{"formula": "AlAs₂Ga₂Sb", "sg": "Cm, #8", "xc": "rVV10", "remark": "doubtful: it includes the strain energy of another functional's geometry", "energy of mixing from Ga2AlSb3 and Ga2AlAs3 in the Cm structure [meV/atom]": 19.45}
{"formula": "Al₂As₅Ga₄Sb", "sg": "Cm, #8", "xc": "optB88-vdW", "remark": "doubtful: it includes the strain energy of another functional's geometry", "energy of mixing from Ga2AlSb3 and Ga2AlAs3 in the Cm structure [meV/atom]": 14.61}